Simulation summary

With rVV10, we obtain for orthorhombic HRhS2 (space group Pmn21) (-2% biaxial strain parallel to (010)) (remark: without LO-TO splitting) a highest-frequency Γ mode without LO–TO splitting of 2493 1/cm.
With PET-OMAD-S (machine-learned potential), we obtain for tetragonal Pd5In (space group P4/mmm) a formation energy of -0.21 eV/atom.
Calculations on CdHg2MgS4 (space group Cm) with DFT-HSE06 yield an atomic volume of 25.0 Å3/atom.
Calculations on tetragonal Si3Ge2Sn (space group I-4m2) (at 1 gigapascals) with DFT-HSE06 yield a computed smallest direct gap of 0.775 eV.
With DFT-r2SCAN, we obtain for monoclinic Ga2B2AsP3 (space group Pm) (fixed Al2B2AsP3 cell) (remark: without LO-TO splitting) a highest-frequency Γ mode without LO–TO splitting of 690 1/cm.
With DFT-PBEsol, we obtain for Sn7Ge (space group I-42m) a calculated density of 7.244 g/cm^3, a mean nearest-neighbour distance of 2.902 Å, a cell parameter a of 8.106 Å, an average distance d_avg from Sn to the 6 nearest atoms of 3.050 Å and an average distance d_avg from Ge to the 6 nearest atoms of 2.938 Å.
With OFR2, we obtain for hexagonal MoAlB4 (space group P6/mmm) a formation energy of -0.15 eV/atom.
Calculations on orthorhombic Na2PtSe2 (space group Cmc21) (under uniaxial strain of -1.2% in the [010] direction) with GW (G0W0@r²SCAN) yield a computed band gap Eg of 2.06 eV.
Calculations on orthorhombic ReIr5 (space group Cmmm) (+3% biaxial strain parallel to (001)) with r²SCAN+SOC yield a D(E) averaged from about 0.2 eV below to about 0.2 eV above EF of 0.795 states/eV per atom, a strain energy per atom of 49.49 meV/atom and an average in-plane stress (tensile positive) of 17.41 GPa.
With r²SCAN+rVV10, we obtain for Ga2Te2S3 (space group C2/m) an atomic volume of 25.7 Å3/atom.
With PET-MAD-S 1.6 (machine-learned potential), we obtain for tetragonal Cd2SnGeAs4 (space group I-42m) a Hill shear modulus of 26.59 GPa, a Young's modulus (Voigt–Reuss–Hill average) of 69.07 GPa, an elastic constant C11 of 78.16 GPa, an elastic constant C12 of 45.28 GPa, an elastic constant C13 of 45.88 GPa and an elastic constant C33 of 85.43 GPa.
With PET-OMat-S (machine-learned potential), we obtain for RhCo7 (space group Fm-3m) a bulk elastic modulus of 164 GPa.
With DFT-PBEsol, we obtain for Mg2SnPbS2Se2 (space group Cm) (+2% uniaxial strain along [001], other dimensions held) (remark: without LO-TO splitting) a highest-frequency Γ mode without LO–TO splitting of 248 1/cm.
With DFT-PBEsol, we obtain for cubic CeO2 (+2% biaxial strain in (001), no Poisson relaxation) a strain energy per atom of 13.61 meV/atom and an average in-plane stress (tensile positive) of 8.545 GPa.
With DFT-r2SCAN, we obtain for orthorhombic MnFeAl3 (space group Cmcm) a computed band gap Eg of 0.00 eV.
With DFT-PBEsol, we obtain for InNiSn (space group F-43m) a bulk elastic modulus of 94 GPa.